Task: estimate the r2SCAN+rVV10 result for an O atom (bonded to C, and to Hf of the surface) of intact adsorbed Mo(CO)6 on hydroxylated m-HfO2(-111) termination (per nm²: 2.3 terminal OH, 2.3 μ-OH, 2.3 H2O) (at a coverage of 0.76/nm²).
Answer: bond length O-C 1.15 Å, bond length O-Hf (to the surface) 2.58 Å and height above the adsorbate-free surface's top heavy atom 0.5 Å

Q: What does r2SCAN+rVV10 give for an O atom (bonded to C, and to Zr of the surface) of intact adsorbed acetone on hydroxylated monoclinic ZrO2(-111), with 4.5 bridging OH per nm² (coverage 0.75 per nm²) (remark: a bond of the surface opens)?
A: The bond length O-C is 1.37 Å, the bond length O-Zr (to the surface) is 2.03 Å and the height above the adsorbate-free surface's top heavy atom is 0.3 Å.

Q: What does r2SCAN+rVV10 give for an O atom (bonded to C, and to Al of the surface) of intact adsorbed hexafluoroacetylacetone (enol) on F-terminated amorphous Al2O3 (7.2 F nm⁻²) (at a coverage of 0.90/nm²) (remark: one small patch, and a learned potential made the glass; the surface is metastable, as it has a lower form)?
A: The bond length O-C is 1.26 Å, the bond length O-Al (to the surface) is 1.86 Å and the height above the adsorbate-free surface's top heavy atom is 0.1 Å.

Q: What does r2SCAN+rVV10 give for an O atom (bonded to C and Zr; accepting an H bond from O; one of 4 alike) of intact adsorbed Zr(OEt)4 on silanol-terminated SiO2 (α-cristobalite, (101) face) with 4.9 single ≡Si–OH sites per nm² (at a coverage of 0.61/nm²)?
A: The bond length O-C is 1.43 Å, the bond length O-Zr is 2.00 Å, the hydrogen-bond length from H to its acceptor (accepted from O) is 1.75 Å and the height above the adsorbate-free surface's top heavy atom is 1.3 Å.

Q: What does r2SCAN+rVV10 give for an O atom (in CH3O; bonded to C, and to Ti of the surface) of the adsorbed product of the step MeOH → OMe* + H* (MeOH dissociates at a bond to H) on clean (100)-oriented TiN surface (at a coverage of 0.86/nm²) (remark: the program warned about the relaxation's electronic state; the product may have lower forms)?
A: The bond length O-C is 1.39 Å, the bond length O-Ti (to the surface) is 1.83 Å and the height above the adsorbate-free surface's top heavy atom is 2.0 Å.

Task: estimate the r2SCAN+rVV10 result for an O atom (in C2H3O2, which has no bond to the surface; bonded to C; accepting 2 H bonds from N; one of 2 alike) of reacted acetic acid (split into C2H3O2 (with no bond to the surface) and H (on N)) on NH2/NH3-terminated GaN(0001) (3:1, one adsorbate on each top Ga atom) (at a coverage of 0.95/nm²) (remark: the slab has an unscreened polarization field; other products may be lower).
Answer: bond length O-C 1.25 Å, shortest hydrogen-bond length from H to its acceptor (accepted from N) 1.99 Å and height above the adsorbate-free surface's top heavy atom 2.2 Å

Q: What does r2SCAN+rVV10 give for an O atom (bonded to C, and to Pd of the surface; accepting an H bond from O) of intact adsorbed acetylacetone (enol) on adsorbate-free Pd (111) facet (at a coverage of 0.95/nm²)?
A: The bond length O-C is 1.32 Å, the bond length O-Pd (to the surface) is 2.16 Å, the hydrogen-bond length from H to its acceptor (accepted from O) is 1.66 Å and the height above the adsorbate-free surface's top heavy atom is 2.1 Å.